Si + Ta system (two neutral atoms in free space), lowest electronic state found, positive when Ta carries the partial positive charge; scalar-relativistic r2SCAN; electric dipole moment μ(r = 2 Å): 2.14 D; electric dipole moment μ(r = 2.2 Å): 2.83 D
gaseous Ti(C8H16O2S)2 (C8H16O2S has SMILES CC(C)([O-])CSCC(C)(C)[O-]), from the crystal with space group C2/c, 2 formula units per primitive cell; rev-vdW-DF2; electric dipole moment: 0.08 D; Ti-O bond length (avg.): 1.825 Å
gaseous SiCl(NMe2)3, name: chlorotris(dimethylamino)silane; ωB97M-V without VV10//ωB97X-D3(BJ); electric dipole moment: 2.23 D
gaseous WO(NH2)(OH)Cl2; ωB97X-D3(BJ); electric dipole moment: 4.10 D
Te + Hg system (two neutral atoms in free space), lowest electronic state found, positive when Hg carries the partial positive charge; scalar-relativistic r2SCAN; electric dipole moment μ(r = 0.9 Å): -1.48 D; electric dipole moment μ(r = 1 Å): -2.00 D; electric dipole moment μ(r = 1.1 Å): -1.22 D; electric dipole moment μ(r = 1.2 Å): -0.26 D; electric dipole moment μ(r = 1.3 Å): 0.49 D; electric dipole moment μ(r = 1.4 Å): 1.04 D
gaseous Ni(HCOO)Cl; ωB97X-D3(BJ); electric dipole moment: 2.86 D
gaseous PMe2(iBu); PBE0-D3(BJ); molecular dipole moment: 1.22 D; HOMO level: -6.26 eV; calculated E_LUMO − E_HOMO: 6.09 eV; zero-point vibrational energy: 519.3 kJ/mol; molar entropy under standard conditions of pressure, 298 K: 413 J/(mol K); strongest IR band position (harmonic): 3036 cm-1
gaseous SiH3OO, name: silylperoxyl radical; ωB97M-V without VV10//ωB97X-D3(BJ); electric dipole moment: 2.31 D
gaseous Hf(OMe)4(CO); PBE0-D3(BJ); molecular dipole moment: 0.75 D; HOMO level: -7.40 eV; calculated E_LUMO − E_HOMO: 6.48 eV; zero-point vibrational energy: 448.5 kJ/mol; molar entropy under standard conditions of pressure, 298 K: 643 J/(mol K); strongest IR band position (harmonic): 1228 cm-1
gaseous TaCl4(OH); PBE0-D3(BJ); molecular dipole moment: 1.50 D; HOMO level: -9.02 eV; calculated E_LUMO − E_HOMO: 5.56 eV; zero-point vibrational energy: 48.9 kJ/mol; molar entropy under standard conditions of pressure, 298 K: 411 J/(mol K); strongest IR band position (harmonic): 602 cm-1
gaseous Al(iPr-amd)Cl2, iPr-amd: N,N'-diisopropylacetamidinate; PBE0-D3(BJ); μ: 6.37 D; HOMO energy: -6.74 eV; calculated frontier orbital energy gap: 6.19 eV; ZPE: 653.4 kJ/mol; molar entropy in the standard state at 298 K: 555 J/(mol K)
gaseous [Mg(SMe)2]2; PBE0-D3(BJ); molecular dipole moment: 7.27 D; HOMO level: -5.55 eV; calculated E_LUMO − E_HOMO: 3.30 eV; zero-point vibrational energy: 415.4 kJ/mol; molar entropy under standard conditions of pressure, 298 K: 586 J/(mol K); strongest IR band position (harmonic): 391 cm-1
As + Cd system (two neutral atoms in free space), lowest electronic state found, positive when Cd carries the partial positive charge; scalar-relativistic r2SCAN; electric dipole moment μ(r = 1.3 Å): 0.71 D; electric dipole moment μ(r = 1.4 Å): 1.15 D; electric dipole moment μ(r = 1.5 Å): 1.56 D; electric dipole moment μ(r = 1.6 Å): 1.95 D; electric dipole moment μ(r = 1.8 Å): 2.65 D; electric dipole moment μ(r = 2 Å): 3.20 D
gaseous Mo(CH3O)F5; ωB97X-D3(BJ); electric dipole moment: 4.69 D
gaseous CClI2, name: chlorodiiodomethyl radical; ωB97M-V without VV10//ωB97X-D3(BJ); electric dipole moment: 0.44 D
gaseous Zn(CH3N(CH3)NH)(C2H5); ωB97X-D3(BJ); electric dipole moment: 0.68 D
Zn + Pd system (two neutral atoms in free space), lowest electronic state found, positive when Pd carries the partial positive charge; scalar-relativistic r2SCAN; electric dipole moment μ(r = 0.3 Å): -0.68 D; electric dipole moment μ(r = 0.35 Å): -0.37 D; electric dipole moment μ(r = 0.4 Å): 0.30 D; electric dipole moment μ(r = 0.45 Å): 1.76 D; electric dipole moment μ(r = 0.5 Å): -1.26 D; electric dipole moment μ(r = 0.6 Å): -0.29 D
H + Mg system (two neutral atoms in free space), lowest electronic state found, positive when Mg carries the partial positive charge; scalar-relativistic r2SCAN; electric dipole moment μ(r = 0.05 Å): -0.05 D; electric dipole moment μ(r = 0.07 Å): -0.09 D; electric dipole moment μ(r = 0.1 Å): -0.14 D; electric dipole moment μ(r = 0.125 Å): -0.19 D; electric dipole moment μ(r = 0.15 Å): -0.24 D; electric dipole moment μ(r = 0.2 Å): -0.32 D
P + Ru system (two neutral atoms in free space), lowest electronic state found, positive when Ru carries the partial positive charge; scalar-relativistic r2SCAN; electric dipole moment μ(r = 1.8 Å): 0.79 D; electric dipole moment μ(r = 2 Å): 2.26 D
gaseous CClBr, name: bromochloromethylene; ωB97M-V without VV10//ωB97X-D3(BJ); electric dipole moment: 1.15 D; static isotropic electronic polarizability α_iso: 7.66 Å³
gaseous MoCp2Cl, name: chlorobis(cyclopentadienyl)molybdenum; ωB97M-V without VV10//ωB97X-D3(BJ); electric dipole moment: 4.35 D
gaseous Si(CH3)(N(CH3)2)3; ωB97X-D3(BJ); electric dipole moment: 0.40 D
gaseous BeO, name: beryllium monoxide; ωB97M-V without VV10//ωB97X-D3(BJ); electric dipole moment: 6.60 D
gaseous Cu(C7H10F6NO)2 (C7H10F6NO has SMILES CNC(C)CC([O-])(C(F)(F)F)C(F)(F)F), from the crystal with space group P2/c, 2 formula units per primitive cell; rev-vdW-DF2; electric dipole moment: 1.98 D; lowest harmonic vibrational wavenumber: 22 cm-1; Cu-O bond length (avg.): 1.916 Å; Cu-N bond length (avg.): 2.044 Å